DFT results

According to PBEsol, with HSE06's band energies, ZnIn₂SnP₄ (I-42m, no. 121) has a percentage of hole resistivity due to acoustic phonon scattering (rounded to the nearest 5%) of 15 %, a hole transport relaxation time τh of 76 fs, a μp ∥ c (uniaxial crystal) of 230 cm² V⁻¹ s⁻¹, a mobility of holes along the most favourable axis, computed using full matrix elements of 260 cm² V⁻¹ s⁻¹, a magnitude of the Seebeck coefficient at a hole concentration of 10¹⁸ cm⁻³ in that model of 430 μV/K and a hole density-of-states effective mass (HSE06 bands) of 0.64 mₑ.
According to PBEsol, with HSE06's band energies, SrPo (Fm-3m) has a percentage of hole resistivity due to acoustic phonon scattering (rounded to the nearest 5%) of 0.00 %, a hole transport relaxation time τh of 21 fs, a mobility of holes along the most favourable axis, computed using full matrix elements of 92 cm² V⁻¹ s⁻¹, a magnitude of the Seebeck coefficient at a hole concentration of 10¹⁸ cm⁻³ in that model of 410 μV/K, a hole density-of-states effective mass (HSE06 bands) of 0.54 mₑ and a product of the hole mobility and the 3/2 power of the relative DOS effective mass of 37 cm² V⁻¹ s⁻¹.
At the PBEsol, with HSE06's band energies level, alpha-BeO shows a percentage of hole resistivity due to acoustic phonon scattering (rounded to the nearest 5%) of 20 %, a hole transport relaxation time τh of 90 fs, a μp ∥ c (uniaxial crystal) of 170 cm² V⁻¹ s⁻¹, a mobility of holes along the most favourable axis, computed using full matrix elements of 170 cm² V⁻¹ s⁻¹, a magnitude of the Seebeck coefficient at a hole concentration of 10¹⁸ cm⁻³ in that model of 550 μV/K and a hole density-of-states effective mass (HSE06 bands) of 2.04 mₑ.
According to PBEsol, with HSE06's band energies, wurtzite AlN (P63mc) has a percentage of hole resistivity due to acoustic phonon scattering (rounded to the nearest 5%) of 55 %, a hole transport relaxation time τh of 32 fs, a μp ∥ c (uniaxial crystal) of 120 cm² V⁻¹ s⁻¹, a mobility of holes along the most favourable axis, computed using full matrix elements of 120 cm² V⁻¹ s⁻¹, a magnitude of the Seebeck coefficient at a hole concentration of 10¹⁸ cm⁻³ in that model of 530 μV/K and a hole density-of-states effective mass (HSE06 bands) of 1.62 mₑ.
At the PBEsol, with HSE06's band energies level, In3AlO6 (R-3) shows a percentage of hole resistivity due to acoustic phonon scattering (rounded to the nearest 5%) of 10 %, a hole transport relaxation time τh of 6 fs, a μp ∥ c (uniaxial crystal) of 3 cm² V⁻¹ s⁻¹, a mobility of holes along the most favourable axis, computed using full matrix elements of 3 cm² V⁻¹ s⁻¹, a magnitude of the Seebeck coefficient at a hole concentration of 10¹⁸ cm⁻³ in that model of 730 μV/K and a hole density-of-states effective mass (HSE06 bands) of 11.70 mₑ.
At the PBEsol, with HSE06's band energies level, LiSbO3 (R-3) shows a percentage of hole resistivity due to acoustic phonon scattering (rounded to the nearest 5%) of 10 %, a hole transport relaxation time τh of 4 fs, a μp ∥ c (uniaxial crystal) of 2 cm² V⁻¹ s⁻¹, a mobility of holes along the most favourable axis, computed using full matrix elements of 2 cm² V⁻¹ s⁻¹, a magnitude of the Seebeck coefficient at a hole concentration of 10¹⁸ cm⁻³ in that model of 760 μV/K and a hole density-of-states effective mass (HSE06 bands) of 14.81 mₑ.
At the PBEsol, with HSE06's band energies level, In₃AlP₄ (I-42m, no. 121) (carriers: holes) shows a percentage of hole resistivity due to acoustic phonon scattering (rounded to the nearest 5%) of 15 % and a hole density-of-states effective mass (HSE06 bands) of 0.73 mₑ.
According to PBEsol, with HSE06's band energies, MgIn₂SnO₆ (R3, no. 146) (carriers: holes) has a percentage of hole resistivity due to acoustic phonon scattering (rounded to the nearest 5%) of 5 % and a hole density-of-states effective mass (HSE06 bands) of 8.45 mₑ.
At the PBEsol, with HSE06's band energies level, CdSiAsP (I2₁2₁2₁, no. 24) shows a percentage of hole resistivity due to acoustic phonon scattering (rounded to the nearest 5%) of 5 %, a hole transport relaxation time τh of 83 fs, a mobility of holes along the most favourable axis, computed using full matrix elements of 520 cm² V⁻¹ s⁻¹, a magnitude of the Seebeck coefficient at a hole concentration of 10¹⁸ cm⁻³ in that model of 340 μV/K, a hole density-of-states effective mass (HSE06 bands) of 0.40 mₑ and a product of the hole mobility and the 3/2 power of the relative DOS effective mass of 90 cm² V⁻¹ s⁻¹.
According to PBEsol, with HSE06's band energies, CuAl3Sb2Te2 (P-4m2) has a percentage of hole resistivity due to acoustic phonon scattering (rounded to the nearest 5%) of 15 %, a hole transport relaxation time τh of 100 fs, a μp ∥ c (uniaxial crystal) of 360 cm² V⁻¹ s⁻¹, a mobility of holes along the most favourable axis, computed using full matrix elements of 380 cm² V⁻¹ s⁻¹, a magnitude of the Seebeck coefficient at a hole concentration of 10¹⁸ cm⁻³ in that model of 380 μV/K and a hole density-of-states effective mass (HSE06 bands) of 0.48 mₑ.
According to PBEsol, with HSE06's band energies, spinel MgSc₂Se₄ (Fd-3m, no. 227) has a percentage of hole resistivity due to acoustic phonon scattering (rounded to the nearest 5%) of 5 %, a hole transport relaxation time τh of 18 fs, a mobility of holes along the most favourable axis, computed using full matrix elements of 41 cm² V⁻¹ s⁻¹, a magnitude of the Seebeck coefficient at a hole concentration of 10¹⁸ cm⁻³ in that model of 460 μV/K, a hole density-of-states effective mass (HSE06 bands) of 1.10 mₑ and a hole weighted mobility μw of 47 cm² V⁻¹ s⁻¹.
According to PBEsol, with HSE06's band energies, CaGeF₆ (R-3, no. 148) has a percentage of hole resistivity due to acoustic phonon scattering (rounded to the nearest 5%) of 20 %, a hole transport relaxation time τh of 1 fs, a μp ∥ c (uniaxial crystal) of 0.0 cm² V⁻¹ s⁻¹, a mobility of holes along the most favourable axis, computed using full matrix elements of 0.0 cm² V⁻¹ s⁻¹, a magnitude of the Seebeck coefficient at a hole concentration of 10¹⁸ cm⁻³ in that model of 880 μV/K and a hole density-of-states effective mass (HSE06 bands) of 37.97 mₑ.